First-principles data

- electron-induced dipolar dissociation (DD) of an isolated Ga(O2CH) molecule into Ga⁺ and [O2CH]⁻: B2GP-PLYP-D3(BJ)//ωB97X-D3(BJ) (remark: not checked against measurements) thermochemical reaction threshold ΔE(0 K) 7.28 eV
- gas-phase dissociative electron attachment e⁻ + GaH(OMe) → Ga(OMe) + H⁻: CCSD(T)//ωB97X-D3(BJ) (remark: not checked against measurements) thermochemical reaction threshold ΔE(0 K) 0.29 eV